Simulation summary

CSi9 [I-4m2]
functional: GFN1-xTB (tight binding)
C44: 64.57 GPa

cubic Mo [No. 229]
functional: DFT (LDA)
C44: 108.1 GPa
ν_VRH: 0.313
longitudinal wave velocity of the polycrystalline aggregate: 6.707 km/s
shear sound speed (polycrystalline): 3.500 km/s
Debye temperature ΘD from the average sound velocity: 471.7 K
experiment: C44 109.2 GPa (single crystal, 273 K), Poisson's ratio 0.307, longitudinal speed of sound 6250 m/s (bcc), transverse speed of sound 3.4 km/s (293 K), Debye temperature 380 K (bcc, 298 K)

trigonal CsScMo2O8 [No. 164]
functional: CHGNet 0.3.0 (machine-learned potential)
C44: 7.73 GPa
ν_VRH: 0.235
longitudinal wave velocity of the polycrystalline aggregate: 3.141 km/s
shear sound speed (polycrystalline): 1.848 km/s
Debye temperature ΘD from the average sound velocity: 220.2 K

fcc Ru
functional: DFT (LDA)
C44: 276.2 GPa
ν_VRH: 0.253
longitudinal wave velocity of the polycrystalline aggregate: 7.049 km/s
shear sound speed (polycrystalline): 4.053 km/s
Debye temperature ΘD from the average sound velocity: 568.7 K
experiment: Ru (P63/mmc): longitudinal speed of sound 6530 m/s, Debye temperature 600 K (0 K); Ru (hcp, P63/mmc): Poisson's ratio 0.25, transverse speed of sound 3740 m/s

trigonal InGaAlP3 [No. 156]
functional: PET-MAD-S 1.6 (machine-learned potential)
C44: 33.63 GPa

hexagonal CaPbP [No. 187]
functional: DFT-PBEsol
C44: 9.62 GPa

tetragonal Mn2CdZn [No. 123]
functional: PET-OMat-S (machine-learned potential)
C44: 70.50 GPa
ν_VRH: 0.271
longitudinal wave velocity of the polycrystalline aggregate: 4.200 km/s
shear sound speed (polycrystalline): 2.356 km/s
Debye temperature ΘD from the average sound velocity: 313.1 K

trigonal CdHgTe2 [No. 156]
functional: PET-MAD-S 1.6 (machine-learned potential)
C44: 11.29 GPa
ν_VRH: 0.341
longitudinal wave velocity of the polycrystalline aggregate: 2.933 km/s
shear sound speed (polycrystalline): 1.441 km/s
Debye temperature ΘD from the average sound velocity: 146.7 K